Within r2SCAN+rVV10//rev-vdW-DF2, the reaction SiClOC(CH3)(CHC(CH3)(O))* → acac* + SiCl* on Ni/Si-terminated NiSi(010) (axes b < a < c) (acac: acetylacetonate) (remark: not checked against measurements) is found to have a ΔEr (each adsorbed species calculated separately) of -0.31 eV.
Within LAK on r2SCAN geometries, an In atom (with a share of the trapped electrons; neighbours O at 2.10, 2.11, 2.11, 2.15 and 2.53 Å; nearest metal In at 2.88 Å; 6.21 Å from the defect) at interstitial H (charge -1; as a hydroxyl; nearest metals Zn at 2.2 Å, In at 2.4 Å, In at 2.6 Å, Ga at 2.7 Å and Zn at 3.2 Å) in amorphous In-Ga-Zn oxide (In:Ga:Zn = 4:1:1) (remark: such values missed their lab check, which had only other elements; a learned potential made the glass; the structure isn't a minimum in HSE06; metals trap two of the electrons, and in HSE06 such forms are almost never as stable as charge +1; includes a lasting rearrangement of the glass) is found to have a quadrupole coupling constant C_Q of ¹¹⁵In of 216 MHz and a η (EFG) of 0.38.
the gas-phase dissociative ionization e⁻ + Ru(acac)(CO)2 → Ru(acac)(CO) + CO⁺ + 2 e⁻ (acac: acetylacetonato) was studied in PBE0-D3(BJ)//ωB97X-D3(BJ) (remark: not checked against measurements), where its minimum energy thermochemically required for the reaction at 0 K equals 16.43 eV.
Within r2SCAN, an O atom (bonded to 2 Ga and 1 Zn; 2.13 Å from the defect) at interstitial H (charge +1; as a hydroxyl; nearest metals Ga at 2.3 Å, Zn at 2.5 Å, Ga at 2.5 Å, Ga at 2.5 Å and Zn at 2.8 Å) in amorphous In-Ga-Zn oxide (In:Ga:Zn = 1:4:1) (remark: such values missed their lab check; a learned potential made the glass) is found to have a ¹⁷O QCC (C_Q) of 4.64 MHz and a η (EFG) of 0.80.
A Mo atom (in C5MoO5; bonded to 5 C, and to 2 Ni and 2 Al of the surface) of reacted Mo(CO)6 (split into C5MoO5 (on Al and Ni) and CO (on Ni)) on bare (110) face of NiAl (surface coverage 1.08 nm⁻²) was studied in r2SCAN ΔSCF on r2SCAN+rVV10 geometries (remark: its lab check passed, but had no case like this; its calibration, in a metal, may not carry over; other products may be lower; less sure for a transition metal in a compound), where its molybdenum 3d5/2 electron binding energy below the Fermi level after calibration against a single experimental peak equals 228.25 eV.
an isolated neutral Ca–La atom pair (lowest unrestricted SCF solution located) was studied in scalar-relativistic r2SCAN, where its S² expectation value at an internuclear distance of 2 Å equals 3.80, its S² expectation value at an internuclear distance of 2.2 Å equals 3.93, its S² expectation value at an internuclear distance of 2.4 Å equals 4.10, its S² expectation value at an internuclear distance of 2.6 Å equals 4.05 and its S² expectation value at an internuclear distance of 2.8 Å equals 4.19.
Within transition-state theory on rev-vdW-DF2//r2SCAN+rVV10, bis(ethylcyclopentadienyl)ruthenium adsorbed on a full inhibitor layer of bis(dimethylamino)dimethylsilane (bound by SiMe2(NMe2)2 + H* → SiC4H12N* + C2H7N; 1.7 per nm²) on amorphous HfO2 with 6.7×10¹⁴ OH/cm² (supercell area 1.19 nm², p_gas = 10 Pa) (remark: not checked against measurements; one patch of a glass that a learned potential made; with estimated vibrations) is found to have a log10 of the equilibrium fractional coverage of the molecular (non-dissociated) precursor state at 250 °C, ignoring its reactions of -8.7.
Within LAK on r2SCAN geometries, crystalline InGaZnO4 (R3m) containing 7.7×10²⁰ cm⁻³ of substitutional Nb on 6.25% of the Zn positions (non-SOC calculation, crystal with distinct Ga and Zn layers, ordered array of charge-neutral dopants, undoped lattice constants from r2SCAN) (remark: not checked against measurements; dopant states pin the Fermi level, so the carrier count is an estimate) is found to have an εF − εc of 1.128 eV.